First-principles data

According to r2SCAN, Li4ZnTeO6 [C2, No. 5] has an electron effective mass of 0.59 m_0.
At the r2SCAN level, LaSc3S6 [P21/m] shows an electron effective mass of 0.81 m_0.
At the r2SCAN+rVV10 level, C7H6O2 [P21/c] shows an electron effective mass of 17.00 m_0.
According to r2SCAN+U+rVV10, Tl2PbMnCl6 [P-1, No. 2] has an electron effective mass of 0.92 m_0.